At the r2SCAN on HSE06 geometries level, interstitial Co in diamond cubic Si (Fd-3m) (charge 0, spin 1/2, about D3d symmetry, nucleus: Si with 4 Si at 2.33 to 2.36 Å, 4.49 Å from the atom with the most spin, mean of 6 alike) (remark: not HSE06's ground state; the isotropic part lacks core polarization) shows a ²⁹Si Fermi contact term of -2.70 MHz and an axial component b of the ²⁹Si hyperfine tensor (A∥ = a + 2b) of -0.53 MHz.

According to PBEsol on HSE06 geometries, Ti on Si's site next to interstitial H in 4H-SiC (P63mc) (4H polytype, charge 0, spin 1/2, on the quasi-cubic site of Si, about Cs symmetry, nucleus: Si with 4 C at 1.88 to 1.91 Å, 3.39 Å from the atom with the most spin) (remark: this charge is never the stable one; the isotropic part lacks core polarization) has a ²⁹Si Fermi contact term of -14.3 MHz and an axial component b of the ²⁹Si hyperfine tensor (A∥ = a + 2b) of -0.90 MHz.

According to DD-PBE0 on HSE06 geometries, F_O–F_O in zircon (ZrSiO4) (charge +1, spin 1/2, about C2 symmetry, nucleus: Si with 4 O at 1.61 to 1.63 Å, 3.6 Å from the atom with the most spin, mean of 2 alike) (remark: this charge is never the stable one; the isotropic part lacks core polarization) has a ²⁹Si Fermi contact term of 0.34 MHz and an axial component b of the ²⁹Si hyperfine tensor (A∥ = a + 2b) of -0.57 MHz.

At the PBEsol on HSE06 geometries level, Hf-site vanadium in hafnon (hafnium silicate) (charge -2, spin 3/2, about C2v symmetry, nucleus: Si with 4 O at 1.60 to 1.64 Å, 3.73 Å from the atom with the most spin, mean of 2 alike) (remark: the isotropic part lacks core polarization) shows a ²⁹Si Fermi contact term of -7.42 MHz and an axial component b of the ²⁹Si hyperfine tensor (A∥ = a + 2b) of -0.48 MHz.

At the HSE06 hybrid DFT level, Rh_Si in β-silicon nitride (charge 0, spin 1/2, about Cs symmetry, nucleus: Si with 4 N at 1.71 to 1.72 Å, 3.11 Å from the atom with the most spin) (remark: the isotropic part lacks core polarization) shows a ²⁹Si Fermi contact term of -9.98 MHz and an axial component b of the ²⁹Si hyperfine tensor (A∥ = a + 2b) of -1.73 MHz.